Q: What does r²SCAN+rVV10 give for KLi2LaBr6 (R3, #146)?
A: The electron density of states mass is 48 m_e, the effective density of conduction states at 300 K is 8.3e+21 per cm³, the distance to the next conduction band is 0.04 eV, the hole mass is 5.8 m_e, the hole density of states mass is 9.0 m_e and the effective density of valence states at 300 K is 6.8e+20 per cm³.

Q: What does r²SCAN+U give for MnTi2O5 (C2/c, #15)?
A: The shear modulus is 76.4 GPa, the Young's modulus is 200 GPa, the Poisson ratio is 0.31, the density is 4.34 g/cm³, the hydrostatic bulk modulus is 175 GPa and the universal anisotropy index is 0.22.

Task: estimate the DFT-r2SCAN result for LiSrPd (P4/nmm, #129).
Answer: states at the Fermi level per eV per atom of its element (Sr 4d) 0.58 and states at the Fermi level per eV per atom of its element (Pd 4d) 0.067

Task: estimate the DFT-r2SCAN result for C28H24N2S2 (P-1, #2).
Answer: r2SCAN gap without the coupling 2.07 eV

Task: estimate the DFT-r2SCAN result for alpha-Sr3(PO4)2 (R-3m).
Answer: mean Bader charge (Sr) 1.68 e, mean Bader charge (P) 3.86 e and mean Bader charge (O) -1.59 e

Task: estimate the DFT-r2SCAN result for Hf2BBi (P63/mmc, #194).
Answer: field gradient Vzz (Hf) 6.95 ×10²¹ V/m², field gradient's asymmetry (Hf) 0.00, quadrupole coupling size (Hf) 566 MHz, highest NQR line (Hf) 121 MHz, field gradient Vzz (B) 0.10 ×10²¹ V/m² and field gradient's asymmetry (B) 0.00

Task: estimate the DFT-r2SCAN result for Hf2Ti3In3 (Immm, #71).
Answer: elastic constant (C44) 75.2 GPa, elastic constant (C55) 74.9 GPa and elastic constant (C66) 79.4 GPa

Task: estimate the DFT-r2SCAN result for LaYAu (P4/nmm, #129).
Answer: states at the Fermi level per eV per atom of its element (La 5d) 1.09, states at the Fermi level per eV per atom of its element (La 4f) 0.094, states at the Fermi level per eV per atom of its element (Y 4d) 0.86 and states at the Fermi level per eV per atom of its element (Au 5d) 0.057